Calculated properties

BaCr(PO₄)₂ (112̄) in No. 12, top layer O, then O and 2 O, from the bulk band edges
functional: r2SCAN meta-GGA
valence band maximum below the vacuum level: 7.37 eV

Sc₃In₃ZrSe₈ in No. 166, Sc_{In} center, under the most favorable growth conditions for the defect
functional: r²SCAN+rVV10 with HSE06 band edges
remark: further charges may be stable
ΔEf(q = +2) with the Fermi energy at the VBM: 2.18 eV
ΔEf(q = +1) with the Fermi energy at the VBM: 2.00 eV

ordered Hg₀.₅Cd₀.₅Se (100) in No. 31, top layer HgCdSe₂, then HgCdSe₂
functional: r²SCAN+rVV10
calculated surface gap: 0.15 eV

B-tantala in No. 15, B_{O} center, at (0.11, 0.45, 0.97), Wyckoff 8f, defect E_form minimized over allowed chemical potentials
functional: r²SCAN with HSE06 band edges
remark: further charges may be stable
ΔEf(q = -3) with the Fermi energy at the VBM: 17.85 eV